Simulation summary

With r²SCAN, we obtain for InAlP2 (P-4m2) with Cd on 6.25% of the Al sites (6.8×10²⁰ cm⁻³) (ordered alloy, periodic array of neutral dopants, at the undoped r2SCAN lattice, no spin-orbit coupling) (remark: the same calculation in HSE06 missed its lab check) an optical effective mass of the holes of 0.714 m_e and a unscreened plasma energy of 1.15 eV.
With r²SCAN, we obtain for C_N-doped cubic BN (F-43m) at 3.12% N-site occupancy (2.7×10^21 cm^-3) (periodic impurity array (q = 0), undoped r2SCAN latt. params., site sym. -43m, w/o SOC) (remark: the same calculation in HSE06 missed its lab check; another form is close in energy, and other methods may prefer it) an optical effective mass of the holes of 0.782 m_e and a unscreened plasma energy of 2.17 eV.